compound & symmetry & system & method & remark & result & measured \\
\hline
hexagonal RbAu$_4$In$_6$ & P$\bar{6}$m2, hexagonal & - & r²SCAN & - & formation energy per atom -0.33 eV per atom & - \\
rhombohedral Li$_3$RhSi & R$\bar{3}$m, rhombohedral & - & r2SCAN+rVV10 & - & atomic volume 13.3 Å^3/atom & - \\
monoclinic La$_2$PdSe$_4$ & P2$_1$/c, monoclinic & - & r2SCAN+rVV10 & - & atomic volume 25.2 Å^3/atom & - \\
KOsCl6 & I-4 & - & r²SCAN & - & magnetic moment per atom 0.00 μ_B/atom & - \\
Gd2AlGe2H & P4/mbm & - & r²SCAN & - & largest atomic magnetic moment 7.04 Bohr magnetons; net magnetization 0.00 T; abs(P(E$_F$)) 0.0 %; min(E$_{non}$-FM) − E$_{FM}$ -57.7 meV per magnetic atom & - \\
Fe3TiO6 & P-1 & - & r2SCAN+U & - & density 4.99 g/cm3; energy relative to competing phases 24 meV per atom & - \\
rock-salt EuS & Fm-3m & - & r2SCAN+rVV10 & - & largest atomic magnetic moment 6.77 Bohr magnetons; net magnetization 1.64 T; abs(P(E$_F$)) 82 %; min(E$_{non}$-FM) − E$_{FM}$ 27 meV per magnetic atom & saturation magnetisation = 1.558 T (0 K) \\
tungstenite (WS$_2$) & P6$_3$/mmc, hexagonal & - & r2SCAN+rVV10 & - & density 7.58 g/cm3; atomisation energy per atom 5.77 eV per atom & density = 7.5 g/cm³ (tungstenite, hexagonal, 283 K), cohesive energy = 5.78 eV per atom \\
orthorhombic YWN$_3$ & Pna2$_1$, orthorhombic & - & r²SCAN & - & formation energy per atom -1.18 eV per atom & - \\
tetragonal LaCuSb$_2$ & P4/nmm, tetragonal & - & r²SCAN & - & formation energy per atom -0.83 eV per atom & - \\
Ti4Nb3Ga & Im-3m & - & GGA-PBE & - & magnetic moment per atom 0.00 μ_B/atom & - \\
CrSiO3 & #51 & - & r2SCAN+U & - & formation energy per atom -2.58 eV per atom & - \\
t-ZrO$_2$ & - & start: r²SCAN & G₀W₀@r2SCAN & - & minimum direct gap from r²SCAN-based G₀W₀ 6.13 eV; difference between the direct and fundamental band gaps (G0W0 from r2SCAN) 0.12 eV & ZrO2 (tetragonal, P42/nmc): smallest direct gap = 5.87 eV (film, nanostructure, 5 nm layers in Al2O3 nanolaminate, Al2O3 absorption subtracted, optical transmission and reflection) \\
calcite CaCO$_3$ & R$\bar{3}$c, rhombohedral & - & HSE & - & calculated smallest direct band-gap energy E$_g$,dir 7.31 eV & - \\
triclinic Pr$_6$O$_8$(O$_2$) & P1, triclinic & - & HSE & 4f levels left out & calculated smallest direct band-gap energy E$_g$,dir 5.33 eV & - \\
RbLiHg2Br6 & P1 & - & r2SCAN+rVV10 & - & atomic volume 31.0 Å^3/atom & - \\